Computed values

The (110) surface of SnSSe (space group F-43m) (9.4 Å film) was studied in WC, where its calculated smallest direct gap equals 0.382 eV. tetragonal Co2Fe6N(101) surface (space group I4/mmm) (8.2 Å slab) was studied in r²SCAN, where its density of states within about 0.2 eV of the Fermi level equals 0.482 states/eV per atom, its spin polarisation near the Fermi level equals -43.10 % and its largest spin moment on one atom equals 2.939 μB.